DFT results

compound	space group	case	functional	remark	result	observed
Se2 Ta1	-	freestanding sheet	GGA-PBEsol	-	D(E) averaged from about 0.2 eV below to about 0.2 eV above E$_F$ 0.794 states/eV per atom	-
Pb4SnS4Se	R3m	-	GGA-PBE	doubtful: the gap is so narrow that the bands may be inverted	electron band mass 0.13 m_0	-
Cd1 Pt1 Si1	F$\bar{4}$3m, cubic	-	SevenNet-l3i5 (machine-learned potential)	-	formation energy from the elements -0.2 eV per atom	-
Ge1 Si5	P3m1, trigonal	under biaxial strain of +2% in the (0001) plane, other dimensions fixed	GGA-PBE	-	hole effective mass (harmonic mean over directions) 0.201 m_0; direction-averaged in-plane stress σ$_{ip}$ (positive for tension) 4.013 GPa	-
Nb1 Sb1 Te4	P$\bar{6}$m2, hexagonal	-	PBE+D3(BJ)	-	D(E) averaged from about 0.2 eV below to about 0.2 eV above E$_F$ 0.885 states/eV per atom	-
Ca1 Pb2 Ti2	P4/nmm, tetragonal	at a pressure of 2 GPa	GGA-PBEsol	-	average volume per atom 24 Å³ per atom	-
Ge1 Sb2 Te4	I$\bar{4}$m2, tetragonal	at a pressure of 0.5 GPa	GGA-PBE	-	calculated bandgap energy 0.0 eV	-
Ir2 Ni1 Pt1 Si4	Pm, monoclinic	-	PET-OMat-S (machine-learned potential)	-	formation energy from the elements -0.7 eV per atom	-
Hf1 N1	Fm$\bar{3}$m, cubic	using the TiN cell parameters	rev-vdW-DF2	-	D(E) averaged from about 0.2 eV below to about 0.2 eV above E$_F$ 0.248 states/eV per atom; ⟨v$_F$⟩ 12.63 10⁵ m/s	-
Cd1 N2 Rb1 Sc1	P$\bar{4}$m2, tetragonal	-	GGA-PBE	-	calculated density 4.119 g cm⁻³; average nearest-neighbor distance 2.417 Å; lattice parameter a 4.033 Å; cell parameter along the c axis 6.715 Å; ⟨d⟩ from the Cd site to its 4 NNs 2.243 Å	-
cubic GaSb	-	-	rSCAN	-	calculated bandgap energy 0.5 eV	band gap 0.68 eV (sphalerite, 298 K)
Ge1 Ni3 Si2	Pm, monoclinic	-2% [001] uniaxial strain	GGA-PBEsol	-	D(E) averaged from about 0.4 eV below to about 0.4 eV above E$_F$ 0.311 states/eV per atom	-
zeta phase FeZn$_{13}$	-	+4.5% [100]/[010] shear strain	r2SCAN+rVV10	-	D(E) averaged from about 0.4 eV below to about 0.4 eV above E$_F$ 0.281 states/eV per atom	-
PbSnSeTe	P4/mmm	-1% biaxial strain in the (001) plane	GGA-PBEsol	-	average volume per atom 29 Å³ per atom	-
Cl3 Cr2 F3	-	freestanding sheet, +2.4% in-plane uniaxial strain perpendicular to the shortest lattice vector, other dimensions fixed	GGA-PBE	doubtful	E$_{vac}$ − E$_{VBM}$ 6.3 eV	-
paraelectric LiNbO3	R-3c	-1.5% biaxial strain in the (0001) plane	LDA	-	calculated bandgap energy 2.6 eV	unstrained LiNbO3 (trigonal, R3c): band gap 4.2 eV (single crystal)
In1 O6 Pb2 Ta1	P4/mmm, tetragonal	at a pressure of 12 GPa	GGA-PBE	-	lattice parameter a 4.039 Å; cell parameter along the c axis 8.161 Å; calculated density 10.05 g cm⁻³; average nearest-neighbor distance 2.134 Å; ⟨d⟩ from the In site to its 6 NNs 2.062 Å	-
Ge1 S1 Se1	P3m1, trigonal	-	PBE+D3(BJ)	-	shear modulus (VRH average) 21.07 GPa; Young's modulus (Voigt–Reuss–Hill average) 53.48 GPa; single-crystal elastic constant C12 43.94 GPa; single-crystal elastic constant C13 17.02 GPa; single-crystal elastic constant C33 32.23 GPa; single-crystal elastic constant C44 10.94 GPa	-
Mn1 S1	P6$_3$/mmc, hexagonal	-2.4% [11$\bar{2}$0] uniaxial strain	WC	doubtful	D(E) averaged from about 0.2 eV below to about 0.2 eV above E$_F$ 0.106 states/eV per atom	-
Pb2 S6 Sc1 Ta1	C2/m, monoclinic	+1% [100] uniaxial strain	PET-OMat-S (machine-learned potential)	-	average volume per atom 23 Å³ per atom	-
α-SnS	Pnma, orthorhombic	under biaxial strain of +2.4% in the (100) plane, other dimensions fixed	LDA	-	strain-induced change in total energy 8.654 meV per atom; direction-averaged in-plane stress σ$_{ip}$ (positive for tension) 2.327 GPa	-
As2 Ga6 P3 Sb1	P3m1, trigonal	-	PET-OMAD-S (machine-learned potential)	-	average volume per atom 22 Å³ per atom	-
SnSi2C3	P63mc	-	HSE06@PBE	-	calculated bandgap energy 1.9 eV	-
N1 Si1 Ti1 Zr1	R3m, rhombohedral	-	LDA	-	softest optical mode frequency at q = 0 (negative if unstable) 167.1 cm^-1	-
Ag1 Au1 Ta6	Pm$\bar{3}$, cubic	-	EAM (force field)	-	shear modulus (VRH average) 51.12 GPa; Young's modulus (Voigt–Reuss–Hill average) 139.8 GPa; single-crystal elastic constant C11 293.6 GPa; single-crystal elastic constant C12 116.2 GPa; single-crystal elastic constant C44 34.74 GPa	-
ordered InSe$_{0.5}$S$_{0.5}$	P$\bar{6}$m2, hexagonal	-1.5% [11$\bar{2}$0] uniaxial strain	PBE+D3(BJ)	doubtful: the differences between the cells may be largely numerical noise or rounding	hole effective mass (harmonic mean over directions) 0.199 m_0	-
F1 Ni1 P1 Sn1	P4/mmm, tetragonal	at a pressure of 12 GPa	GGA-PBE	-	relative volume change -13.31 %	-
1T-TiSSe	P3m1, trigonal	-	rVV10	-	average volume per atom 21 Å³ per atom	-
Ag1 Cu1 La1	P$\bar{6}$m2, hexagonal	-	PET-OMat-S (machine-learned potential)	-	average volume per atom 23 Å³ per atom	-
Ga1 In5 P6	Pm, monoclinic	-	PET-OMat-S+D3(BJ) (machine-learned potential)	-	formation energy from the elements -0.2 eV per atom	-
Ag5 F13 Ti2	C2/m, monoclinic	under biaxial strain of +1.5% in the (001) plane, other dimensions fixed	GGA-PBE	-	calculated smallest direct gap 2.094 eV	-
zinc-blende HgSe	F-43m	at 2 GPa	GGA-PBE	-	calculated bandgap energy 0.0 eV	HgSe (F-43m) at ambient pressure: band gap 0.0 eV (zero-gap material)